[PBEsol on HSE06 geometries] hexagonal La2O3, N–Al complex (N(O)–Al(La)), charge +2, spin 1/2, on the O site with 4 La at a mean 2.39 Å, about C1 symmetry, nucleus: La with 7 O at 2.32 to 2.78 Å, 3.54 Å from the atom with the most spin (remark: the isotropic part lacks core polarization): A_iso(¹³⁹La) = 11.7 MHz, lanthanum-139 axial hyperfine parameter b (with A∥ = a + 2b) = 4.94 MHz